Simulation summary

Crystal	Case	Functional	Remark	Energy difference from the polar Pca2_1 phase, E − E(Pca2_1) [meV per formula unit]
antipolar orthorhombic (Pbca) ZrO2 with Ga on 6.25% of the cation sites, Sc on 6.25% of the cation sites and compensating vacancies on 3.12% of the O sites	stress-free, one quasi-random Zr28Ga2Sc2O62 cell	r²SCAN+rVV10	not checked against measurements; the polar phase is strongly distorted	-2.0
Sc-substituted m-phase HfO2 (P21/c) with a Sc cation fraction of 6.25% and a compensating O-vacancy fraction of 1.56%	fully relaxed, single Hf30Sc2O63 SQS	DFT-LDA	not checked against measurements	-49.7
non-polar orthorhombic (Pbcn) HfO2 with Si on 6.25% of the cation sites, with the dopants filling adjacent cation planes in turn, normal to the polar phase's b axis	Hf30Si2O64 cell at its equilibrium lattice parameters	HSE06 on r²SCAN+rVV10 geometries	not checked against measurements	-17.9
(Y, Nb) co-doped monoclinic HfO2 (P21/c) with 3.12% Y and 3.12% Nb on the cation sites	fully relaxed, single Hf30YNbO64 SQS	r²SCAN+rVV10	not checked against measurements	-40.5
antipolar Pbca phase of ZrO2 with Zn substituted on 3.12% of the cation sites and 1.56% of the O sites vacant for charge compensation	fully relaxed, single Zr31ZnO63 SQS	r2SCAN meta-GGA	not checked against measurements	-5.3
B-substituted m-phase ZrO2 (P21/c) with a B cation fraction of 12.5% and a compensating O-vacancy fraction of 3.12%	fully relaxed, single Zr28B4O62 SQS	r²SCAN+rVV10	not checked against measurements; the polar phase is strongly distorted	-43.8
(Sc, Nb) co-doped monoclinic HfO2 (P21/c) with 3.12% Sc and 3.12% Nb on the cation sites	fully relaxed, single Hf30ScNbO64 SQS	r2SCAN meta-GGA	not checked against measurements	-62.0
antipolar orthorhombic (Pbca) ZrO2 with Ce on 6.25% of the cation sites, with the dopants filling adjacent cation planes in turn, normal to the polar phase's c axis	stress-free, Zr30Ce2O64 cell	DFT-LDA	not checked against measurements	-10.4